Simulation summary

## AlZn7La2 (P-4m2, tetragonal)
DFT (r2SCAN) results
shear modulus of elasticity: 39.5 GPa
modulus of elasticity: 101 GPa
Poisson ratio (ν): 0.28
calculated density: 6.50 g/cc
K: 76.6 GPa
universal anisotropy index A^U: 0.79